First-principles data

| Formula | Space group | System | Theory | Result |
|---|---|---|---|---|
| Cu5Co3Ru2 | P-6m2, hexagonal | Ag substitutional on Cu (site 1 of 3), 20% Ag doping | GGA-PBEsol | a 2.603 Å; lattice parameter c 20.62 Å; average distance from the dopant site to its 12 nearest neighbors 2.667 Å; relative change in mean atomic volume 4.676 % |
| V4N2PAs | P-6m2, hexagonal | O substitutional on N, 1/8 substitution | r²SCAN | a 3.075 Å; lattice parameter c 11.06 Å; average distance from the dopant site to its 6 nearest neighbors 2.112 Å; relative change in mean atomic volume 0.491 % |